## Al3InSe4 (space group Pm-3m), +1.6% uniaxial strain along [110]
r2SCAN results
lowest optical-branch frequency at the BZ center (negative for an imaginary mode): -41.12 cm⁻¹

## Hf4N3O (space group Cmmm, no. 65)
PBEsol results
lowest optical-branch frequency at the BZ center (negative for an imaginary mode): 119.0 cm⁻¹
electron-phonon coupling constant λ: 0.862
electron mean free path λ (300 K): 4.068 nm